First-principles data

## O at the [11̄0]-tilt Σ3 (111) symmetric grain boundary in bcc Mo, interstitial solute, areal density 1.45 nm⁻²
PBEsol + Landauer transport results
remark: the same calculation in r2SCAN missed its lab check on pure metals' clean boundaries; may not be converged
solute contribution to the specific grain boundary resistance: 0.036 fΩ m²
specific resistance (resistance × area): 0.805 fΩ m²
mean electron reflection probability: 50.2 %
Landauer conductance per unit area: 0.6237 ×10¹⁵ S/m²

## fcc Cu Σ3(112)[11̄0] symmetric tilt GB with Si solute, Cu-site substitution, solute areal density 3.19 nm⁻²
r2SCAN + Landauer transport results
remark: this method missed its lab check on pure metals' clean boundaries; may not be converged
solute contribution to the specific grain boundary resistance: 0.142 fΩ m²
specific resistance (resistance × area): 0.247 fΩ m²
mean electron reflection probability: 21.8 %
Landauer conductance per unit area: 0.8812 ×10¹⁵ S/m²